DFT results

Compound & Case & Theory & Remark & ¹⁷O quadrupole coupling constant (C_Q) [MHz] \\
\hline
amorphous InGaZnO4 cooled from the melt at 270 K/ps & O atom (bonded to 2 In, 1 Ga and 1 Zn at 1.81 to 2.45 Å), quenched structure 5, no defects & HSE06 on r2SCAN geometries & such values missed their lab check; a learned potential made the glass & 2.60 \\